First-principles data

At the r2SCAN + Boltzmann transport with a constant mean free path level, SrNi4Sn2 in I4/mcm (r2SCAN-relaxed structure) (remark: this method missed its lab check; the bands' parts of the mean Hall coefficient nearly cancel, so unequal scattering could change even its sign) shows an apparent carrier density from the size of the mean Hall coefficient at 295 K of 6.27 ×10²² cm⁻³ and a Hall mobility at 295 K per nm of mean free path of 0.669 cm²/(V s).
According to r2SCAN + SOC + Boltzmann transport with a constant mean free path, Ir5Sn7 in I4mm (r2SCAN-relaxed structure) (remark: the same calculation in r2SCAN missed its lab check) has an apparent carrier density from the size of the mean Hall coefficient at 295 K of 0.521 ×10²² cm⁻³ and a Hall mobility at 295 K per nm of mean free path of 4.13 cm²/(V s).
At the LAK + Boltzmann transport with a constant mean free path level, HfNiAl in P-62m (r2SCAN-relaxed structure) (remark: the same calculation in r2SCAN missed its lab check; so anisotropic that a polycrystal's value can lie far from the mean) shows an apparent carrier density from the size of the mean Hall coefficient at 295 K of 0.167 ×10²² cm⁻³.
At the r2SCAN + Boltzmann transport with a constant mean free path level, Zr3O in R32 (r2SCAN structure) (remark: this method missed its lab check; the bands' parts of the mean Hall coefficient nearly cancel, so unequal scattering could change even its sign; so anisotropic that a polycrystal's value can lie far from the mean) shows an apparent carrier density from the size of the mean Hall coefficient at 295 K of 2.33 ×10²² cm⁻³ and a Hall mobility at 295 K per nm of mean free path of 0.636 cm²/(V s).
According to HSE06 + Boltzmann transport with a constant mean free path, divanadium phosphide in Pnma (geometry optimized at the r²SCAN level, axis convention b < a < c) (remark: the same calculation in r2SCAN missed its lab check) has an apparent carrier density from the size of the mean Hall coefficient at 295 K of 3.60 ×10²² cm⁻³ and a Hall mobility at 295 K per nm of mean free path of 1.34 cm²/(V s).
At the LAK + Boltzmann transport with a constant mean free path level, LiPt3B in P-62m (r2SCAN-relaxed structure) (remark: the same calculation in r2SCAN missed its lab check; so anisotropic that a polycrystal's value can lie far from the mean) shows an apparent carrier density from the size of the mean Hall coefficient at 295 K of 8.17 ×10²² cm⁻³ and a Hall mobility at 295 K per nm of mean free path of 0.587 cm²/(V s).
According to LAK + Boltzmann transport with a constant mean free path, MgAg2Zn in Fm-3m (r2SCAN structure) (remark: the same calculation in r2SCAN missed its lab check) has an apparent carrier density from the size of the mean Hall coefficient at 295 K of 10.9 ×10²² cm⁻³ and a Hall mobility at 295 K per nm of mean free path of 0.654 cm²/(V s).
According to HSE06 + Boltzmann transport with a constant mean free path, hcp Re in P63/mmc (r2SCAN structure) (remark: the same calculation in r2SCAN missed its lab check; the lattice has imaginary phonons at 295 K in one or more functionals) has an apparent carrier density from the size of the mean Hall coefficient at 295 K of 14.2 ×10²² cm⁻³ and a Hall mobility at 295 K per nm of mean free path of 0.696 cm²/(V s).
At the HSE06 + Boltzmann transport with a constant mean free path level, antiperovskite Ti3AlN (r2SCAN-relaxed structure) (remark: the same calculation in r2SCAN missed its lab check; the lattice has imaginary phonons at 295 K in one or more functionals) shows an apparent carrier density from the size of the mean Hall coefficient at 295 K of 6.20 ×10²² cm⁻³ and a Hall mobility at 295 K per nm of mean free path of 0.473 cm²/(V s).
According to PBEsol + Boltzmann transport with a constant mean free path, MgCo6Ge6 in P6/mmm (r2SCAN-relaxed structure) (remark: the same calculation in r2SCAN missed its lab check; so anisotropic that a polycrystal's value can lie far from the mean) has an apparent carrier density from the size of the mean Hall coefficient at 295 K of 3.44 ×10²² cm⁻³ and a Hall mobility at 295 K per nm of mean free path of 1.07 cm²/(V s).
According to r2SCAN + Boltzmann transport with a constant mean free path, LaAuSn in P63mc (r2SCAN-relaxed structure) (remark: this method missed its lab check; its Fermi surface is small, so slight doping could change this greatly) has an apparent carrier density from the size of the mean Hall coefficient at 295 K of 0.0675 ×10²² cm⁻³ and a Hall mobility at 295 K per nm of mean free path of 3.42 cm²/(V s).
At the r2SCAN + Boltzmann transport with a constant mean free path level, nickel(II) telluride in R-3m (r2SCAN-relaxed structure) (remark: this method missed its lab check; without dispersion, so weakly bound layers or chains may lie too far apart) shows an apparent carrier density from the size of the mean Hall coefficient at 295 K of 3.42 ×10²² cm⁻³ and a Hall mobility at 295 K per nm of mean free path of 1.57 cm²/(V s).
At the r2SCAN + SOC + Boltzmann transport with a constant mean free path level, LaRhIn2 in Cmcm (at the r2SCAN equilibrium geometry, lattice constants ordered a < c < b) (remark: the same calculation in r2SCAN missed its lab check) shows an apparent carrier density from the size of the mean Hall coefficient at 295 K of 5.30 ×10²² cm⁻³ and a Hall mobility at 295 K per nm of mean free path of 0.583 cm²/(V s).
According to r2SCAN + SOC + Boltzmann transport with a constant mean free path, NiAs-type lanthanum monoiodide (r2SCAN-relaxed structure) (remark: the same calculation in r2SCAN missed its lab check; the structure isn't fully relaxed; without dispersion, so weakly bound layers or chains may lie too far apart; so anisotropic that a polycrystal's value can lie far from the mean) has an apparent carrier density from the size of the mean Hall coefficient at 295 K of 0.692 ×10²² cm⁻³ and a Hall mobility at 295 K per nm of mean free path of 2.55 cm²/(V s).
At the r2SCAN + Boltzmann transport with a constant mean free path level, LaZn4 in Cmcm (relaxed using the r2SCAN functional, c the shortest axis and b the longest) (remark: this method missed its lab check; the bands' parts of the mean Hall coefficient nearly cancel, so unequal scattering could change even its sign) shows an apparent carrier density from the size of the mean Hall coefficient at 295 K of 5.06 ×10²² cm⁻³ and a Hall mobility at 295 K per nm of mean free path of 0.721 cm²/(V s).
According to HSE06 + Boltzmann transport with a constant mean free path, Zr5Ni4Al in P4/m (r2SCAN-relaxed structure) (remark: the same calculation in r2SCAN missed its lab check) has an apparent carrier density from the size of the mean Hall coefficient at 295 K of 1.29 ×10²² cm⁻³ and a Hall mobility at 295 K per nm of mean free path of 2.07 cm²/(V s).
According to PBEsol + Boltzmann transport with a constant mean free path, PtPb4 in P4/nbm (r2SCAN structure) (remark: the same calculation in r2SCAN missed its lab check; the mean Hall coefficient's sign depends on the scattering that is assumed) has an apparent carrier density from the size of the mean Hall coefficient at 295 K of 1.90 ×10²² cm⁻³ and a Hall mobility at 295 K per nm of mean free path of 2.13 cm²/(V s).
According to r2SCAN + SOC + Boltzmann transport with a constant mean free path, Li2In in Cmcm (relaxed using the r2SCAN functional, c the shortest axis and b the longest) (remark: the same calculation in r2SCAN missed its lab check) has an apparent carrier density from the size of the mean Hall coefficient at 295 K of 2.56 ×10²² cm⁻³ and a Hall mobility at 295 K per nm of mean free path of 1.50 cm²/(V s).
According to PBEsol + Boltzmann transport with a constant mean free path, Pt3Ge2 in Cmcm (at the r2SCAN equilibrium geometry, lattice constants ordered a < c < b) (remark: the same calculation in r2SCAN missed its lab check) has an apparent carrier density from the size of the mean Hall coefficient at 295 K of 22.4 ×10²² cm⁻³ and a Hall mobility at 295 K per nm of mean free path of 0.213 cm²/(V s).
According to HSE06 + Boltzmann transport with a constant mean free path, Mg3Au in P63/mmc (r2SCAN-relaxed structure) (remark: the same calculation in r2SCAN missed its lab check) has an apparent carrier density from the size of the mean Hall coefficient at 295 K of 2.50 ×10²² cm⁻³ and a Hall mobility at 295 K per nm of mean free path of 1.70 cm²/(V s).
At the LAK + Boltzmann transport with a constant mean free path level, Lu3Ni8Al in P63/mmc (r2SCAN-relaxed structure) (remark: the same calculation in r2SCAN missed its lab check) shows an apparent carrier density from the size of the mean Hall coefficient at 295 K of 2.37 ×10²² cm⁻³ and a Hall mobility at 295 K per nm of mean free path of 1.40 cm²/(V s).
According to PBEsol + Boltzmann transport with a constant mean free path, C14 Laves phase CsNa2 (r2SCAN-relaxed structure) (remark: the same calculation in r2SCAN missed its lab check) has an apparent carrier density from the size of the mean Hall coefficient at 295 K of 0.800 ×10²² cm⁻³ and a Hall mobility at 295 K per nm of mean free path of 2.20 cm²/(V s).
According to r2SCAN + SOC + Boltzmann transport with a constant mean free path, SrNi2Sb2 in I4/mmm (r2SCAN-relaxed structure) (remark: the same calculation in r2SCAN missed its lab check) has an apparent carrier density from the size of the mean Hall coefficient at 295 K of 4.58 ×10²² cm⁻³ and a Hall mobility at 295 K per nm of mean free path of 0.935 cm²/(V s).
According to LAK + Boltzmann transport with a constant mean free path, zirconium monophosphide in Fm-3m (r2SCAN-relaxed structure) (remark: the same calculation in r2SCAN missed its lab check) has an apparent carrier density from the size of the mean Hall coefficient at 295 K of 3.34 ×10²² cm⁻³ and a Hall mobility at 295 K per nm of mean free path of 1.97 cm²/(V s).